Computed values

rev-vdW-DF2 predicts that a single Mo adatom on bare tetragonal W2N(001), of the β-Mo2N type (remark: the same calculation in r2SCAN+rVV10 missed its lab check on barriers; the adatom is metastable, as it's lower once it enters or rearranges the surface; the surface is metastable, as it has a lower form) has a hopping diffusion barrier in the easiest direction of 0.996 eV.
ωB97M-V//ωB97X-D3(BJ) gives gaseous Rh(acac)2 (name: bis(acetylacetonato)rhodium) (remark: a ground state's spin is unsure) a change in the cation's energy on relaxing from the neutral's geometry of -0.31 eV.